DFT results

With r²SCAN with HSE06 band edges, we obtain for silicon on the gallium site in LiGaSi2O6 clinopyroxene in C2/c (remark: further charges may be stable; The perfect crystal gains by a distortion that a defect or a carrier set off in another calculation, so it is probably unstable at 0 K, and these numbers are for the undistorted form) a ZPL for capture of a valence-band hole (initial charge state 0) of 5.38 eV, a Franck–Condon shift for hole capture at charge 0 of 1.90 eV, a mean energy of the phonons coupled to hole capture by a centre of charge 0 of 66 meV, a Huang–Rhys factor (lower bound) for hole capture in the 0 charge state of 28.7, a classical activation barrier to radiationless hole capture at a centre of charge 0 of 1.59 eV and a peak photon energy emitted if hole capture by the 0 charge state is radiative of 3.48 eV.
Calculations on Zn2WO4 in C2/c with r²SCAN yield a shortest W–O bond length of 1.78 Å and a shortest Zn–O bond length of 1.99 Å.
Calculations on the V2MnRu (001) surface in P4/mmm (terminated by half a layer of Ru over V) with r²SCAN yield a surface energy γ of 3.01 J/m^2.
Calculations on the double perovskite LiLa2SbO6 (010) surface (terminated by O over O) with r²SCAN yield a displacement of surface oxygen atoms away from the middle of the slab of -0.26 Å.
With r²SCAN, we obtain for the La5Gd3O12 (01-1) surface in P1 (terminated by LaO2 over LaGdO2 and O and, on the other side, terminated by O over La2GdO3) an average surface formation energy of 0.98 J/m^2, an E − E_VBM of occupied surface states of 0.20 eV, an energy separation of unfilled surface states below the conduction-band bottom of 0.46 eV and a mean surface stress (f_xx + f_yy)/2 (tension positive) of 0.3 N/m.
With r²SCAN, we obtain for the ScIr3B2 (10-10) surface in P6/mmm (terminated by half a layer of ScIr over B) a displacement of surface scandium atoms away from the middle of the slab of -0.41 Å and a displacement of surface iridium atoms away from the middle of the slab of 0.01 Å.
Calculations on C on O's site in CaSi2O5 in P-1 (site 2i at 0.07 0.2 0.39) with r²SCAN with HSE06 band edges (remark: further charges may be stable) yield an unpaired-electron count n_unp at a net charge of +4 of 0.00, an unpaired-electron count n_unp at a net charge of +3 of 1, an unpaired-electron count n_unp at a net charge of +2 of 0.00, an unpaired-electron count n_unp at a net charge of 0 of 2, an unpaired-electron count n_unp at a net charge of -1 of 1 and an unpaired-electron count n_unp at a net charge of -2 of 0.00.
Calculations on the ScRh4In3 (100) surface in I4/mmm (terminated by ScRh4In3 over ScRh4In3) with r²SCAN yield an isotropic surface stress f (tensile positive) of 3.1 N/m.
Calculations on nitrogen on the cadmium site in β-NaFeO2-type CdGeN2 (in equilibrium with the competing phases the host would decompose into) with r²SCAN with HSE06 band edges yield a formation energy in the +3 charge state with the Fermi level at the valence band maximum of 2.66 eV, a formation energy in the 0 charge state with the Fermi level at the valence band maximum of 5.26 eV, a formation energy in the -1 charge state with the Fermi level at the valence band maximum of 7.54 eV and a formation energy in the -2 charge state with the Fermi level at the valence band maximum of 10.26 eV.
Calculations on silicon replacing phosphorus in NaP15 in P-1 (Wyckoff position 2i (0.34, 0.69, 0.93), at the chemical potential limit that most favours the defect) with r²SCAN+rVV10 with HSE06 band edges (remark: further charges may be stable) yield a midgap formation energy of 1.28 eV.
With r²SCAN with HSE06 band edges, we obtain for copper on the yttrium site in delafossite YCuO2 in R-3m (remark: further charges may be stable) a charge-state transition level (0/1−) under the CBM of 2.45 eV, a charge-state transition level (1−/2−) referenced to the VBM of 1.71 eV, a charge-state transition level (1−/2−) under the CBM of 2.20 eV, a charge-state transition level (2−/4−) referenced to the VBM of 3.54 eV and a charge-state transition level (2−/4−) under the CBM of 0.38 eV.
With HSE06, we obtain for La migration by the interstitial mechanism in TiO2 in P42/mnm (rutile, charge +3) (remark: The r2SCAN search in the smaller supercell gave a path whose top lies 0.3 eV above this path's highest saddle in that same cell; r2SCAN's barrier changed by -0.38 eV from the smaller supercell to the larger, so it may not be converged in the cell's size; In r2SCAN a form with the displaced host atom further from the guest, or the host further rearranged, lies up to 0.7 eV below the lowest compact form) a three-dimensional migration energy of 1.71 eV.
Calculations on the Y3Ag2Al7 (10-11) surface in R-3m (terminated by Y over Al) with r²SCAN yield a work function φ of 3.40 eV.
Calculations on a (001)-oriented surface of litidionite (KNaCuSi4O10) (terminated by 2 O over NaCu, from the bulk band edges) with r²SCAN yield a valence band maximum below the vacuum level of 6.62 eV.
With r²SCAN, we obtain for the Sr2Bi2O5 (001) surface in P2_1/m (terminated by Bi over 2 O) an isotropic surface stress f (tensile positive) of -0.1 N/m.
Calculations on O on Te's site in Rb5LiO2Te in P4/mmm with r²SCAN+rVV10 with HSE06 band edges yield an unpaired-electron count n_unp at a net charge of +1 of 1 and an unpaired-electron count n_unp at a net charge of 0 of 0.00.
With HSE06, we obtain for the AgB3O5 (010) surface in Pna2_1 (terminated by BO over O, from the bulk band edges) an electron affinity of 3.60 eV.
Calculations on a missing selenium atom in Ba6Te3SeS2 in C2/m (defect formation energy minimized over growth conditions) with r²SCAN+rVV10 with HSE06 band edges (remark: further charges may be stable) yield a formation energy in the +2 charge state with the Fermi level at the valence band maximum of -2.96 eV, a formation energy in the +1 charge state with the Fermi level at the valence band maximum of -1.91 eV and a formation energy in the 0 charge state with the Fermi level at the valence band maximum of 0.34 eV.
With r²SCAN with HSE06 band edges, we obtain for nitrogen replacing oxygen in delta-WO3 (Wyckoff 2i, at 0.22 0.03 1.01 in direct coordinates) a zero-phonon line energy E_ZPL for capture of an electron by the defect with charge 0 of 1.55 eV, a d_FC (electron capture, initial charge state 0) of 0.97 eV, a mean phonon energy ħω for electron capture at q = 0 of 74 meV, a lower limit of the Huang-Rhys parameter for electron capture at q = 0 of 13.1 and a classical barrier for nonradiative electron capture in the 0 charge state of 0.08 eV.
With r²SCAN, we obtain for the Ca2Co6P5 (103) surface in I4/mmm (terminated by half a layer of Co over half a layer of P, P, half a layer of Co and P) a work function φ of 4.36 eV.
With r²SCAN, we obtain for the (110) surface of Sr6Pt(CN2)2N3 in P21212 (ending in Sr over N, Sr, N and N, from the bulk band edges) an electron affinity of 1.94 eV.
With HSE06, we obtain for Ge vacancy in zinc-blende SiGe in F-43m (an ordered alloy) (remark: v_Ge(0) can rearrange into a lower defect; shallow levels aren't counted) a most positive stable charge state of 0 e.
Calculations on v_Y-mediated Ga_Y diffusion in bixbyite Y2O3 (q=-3) with RPA+ on HSE06's orbitals (remark: this method missed its lab check) yield a three-dimensional diffusion barrier of 2.40 eV.
With r²SCAN, we obtain for the Ta4FeP (110) surface in P4/mcc (terminated by half a layer of Ta over Ta, FeP, Ta, 2 Ta and Ta) an isotropic surface stress f (tensile positive) of 1.1 N/m.